First-principles data

Q: What does Boltzmann transport at a constant relaxation time (r2SCAN's bands fitted to HSE06's, with spin-orbit coupling) give for Sn3Ge in P-4m2?
A: The Seebeck coefficient without doping at 300 K is -10 μV/K, the conductivity mass with 10²⁰ electrons per cm³ at 300 K is 0.16 mₑ, the Seebeck coefficient with 10²⁰ electrons per cm³ at 300 K from the bands alone is -43 μV/K, the conductivity mass with 10²⁰ holes per cm³ at 300 K is 0.30 mₑ, the Seebeck coefficient with 10²⁰ holes per cm³ at 300 K from the bands alone is 25 μV/K and the complexity factor with 10²⁰ electrons per cm³ at 300 K is 3.1.

Task: estimate the Boltzmann transport at a constant relaxation time (r2SCAN's bands fitted to HSE06's, with spin-orbit coupling) result for BaSnSb2 in I-42d (temperature: 300, bands: hse06).
Answer: Seebeck coefficient without doping at 300 K -21 μV/K

Task: estimate the Boltzmann transport at a constant relaxation time (r2SCAN's bands fitted to HSE06's, with spin-orbit coupling) result for MoZrTe2S2 in P-3m1 (temperature: 300, bands: hse06).
Answer: Seebeck coefficient without doping at 300 K -87 μV/K

Q: What does Boltzmann transport at a constant relaxation time (r2SCAN's bands fitted to HSE06's, with spin-orbit coupling) give for HfTeSe in P3m1 (temperature: 300, bands: hse06)?
A: The Seebeck coefficient without doping at 300 K is 78 μV/K.

Q: What does Boltzmann transport at a constant relaxation time (r2SCAN's bands fitted to HSE06's, with spin-orbit coupling) give for HfTeS in C2/m (temperature: 300, bands: hse06)?
A: The Seebeck coefficient without doping at 300 K is 4 μV/K.